Computed values

At the r2SCAN level, the Si-Sc pair (Si_Al–Sc_Al) in wurtzite AlN (q = -1) (remark: such values missed their lab check) shows an initial-state chemical shift of the nitrogen 1s binding energy for one atom 1.5 Å from the centre of the defect, referenced to the perfect lattice of -0.65 eV, an initial-state N 1s core-level binding energy shift relative to the defect-free crystal for an atom 2.5 Å from the defect center (4th highest value among 4 inequivalent site types at that distance) of -1.10 eV, an initial-state chemical shift of the nitrogen 1s binding energy, referenced to the perfect host, for the atom with the 3rd highest value among 4 distinct kinds located 2.5 Å from the centre of the defect of -0.75 eV, an initial-state ΔE_B(N 1s) w.r.t. perfect crystal (one atom at r = 2.5 Å from defect center, 2nd highest value of 4 site types at this r) of -0.32 eV, an initial-state N 1s ΔBE referenced to the defect-free host (1 atom, distance to defect center 2.5 Å, algebraic maximum over 4 nonequivalent sites at that distance) of -0.01 eV and an initial-state chemical shift of the nitrogen 1s binding energy for one atom 3.3 Å from the centre of the defect, referenced to the perfect lattice of -0.93 eV.
At the r2SCAN level, the N-Sc pair (N_i–Sc_Ga) in alpha-GaN (q = -1) (remark: such values missed their lab check) shows a N 1s BE shift vs. defect-free bulk in the initial-state approximation (single atom 3.2 Å from the defect centre, higher-valued of 2 environments at this distance) of -0.48 eV, an initial-state chemical shift of the nitrogen 1s binding energy for one atom 3.3 Å from the centre of the defect, referenced to the perfect lattice of -0.42 eV and an initial-state chemical shift of the nitrogen 1s binding energy for one atom 4.1 Å from the centre of the defect, referenced to the perfect lattice of -0.23 eV.